Simulation summary

- gaseous Zr(GeH3)(NMe2)3⁻, doublet, anion of: tris(dimethylamido)(germyl)zirconium: ωB97X-D3(BJ) R_Zr–Ge 2.770 Å, center-to-ligand d$_{min}$(Zr–N) 2.089 Å, longest center-to-ligand Zr–N distance 2.107 Å, smallest Ge–Zr–N bond angle 99 °, widest angle at zirconium between Zr–Ge and Zr–N bonds 114 °, smallest ∠(N–Zr–N) 106 °